Formula & Symmetry & System & Theory & Remark & Axial ¹⁰⁵Pd hyperfine coupling b (A∥ = a + 2b) [MHz] \\
\hline
cubic C & #227 & substitutional Pd atom, charge -2, spin 1, about C3v symmetry, nucleus: Pd with 12 C at 1.88 to 2.56 Å, part of the defect and with the most spin & r2SCAN on HSE06 geometries & transition-metal guests' couplings missed their lab check; the orbital term is left out, and may be large & 19.2 \\